A (100)-oriented film of IrZn8 (~8 Å slab cut parallel to {110} of the cubic parent structure, with Ag occupying the outermost Zn sites) was studied in HISS+SOC, where its DOS within ~0.2 eV of EF equals 0.262 states/eV per atom.

Within HISS, a (110)-oriented surface of Rh4Cu (space group I4/m) (film thickness 8.4 Å) is found to have a calculated bandgap energy of 0.00 eV.

Sn incorporated on the Ti sublattice (Sn_Ti) in TiS (space group P-6m2) (sublattice concentration 1/18) was studied in WC, where its DOS within ~0.4 eV of EF equals 0.396 states/eV per atom.

A neutral Cr-on-Ti antisite in Ti2CrCN2 (space group Immm) (30-atom cell) was studied in HSE, where its DOS within ~0.4 eV of EF equals 0.158 states/eV per atom, its spin polarization near the Fermi level equals -46.78 %, its net magnetic moment of the simulation cell (spin only) equals 14.05 Bohr magnetons and its maximum site-projected spin moment equals 2.486 Bohr magnetons.